First-principles data

[DFT-LDA] NaCaTa2N4 (P2/m) (remark: doubtful: it includes the strain energy of another functional's geometry): mixing enthalpy with respect to R-3m CaTaN2 and R-3m NaTaN2 = -8.007 meV/atom
[BEEF-vdW] Na3CaTa4N8 (R-3m) (remark: doubtful: it includes the strain energy of another functional's geometry): mixing enthalpy with respect to R-3m CaTaN2 and R-3m NaTaN2 = -5.337 meV/atom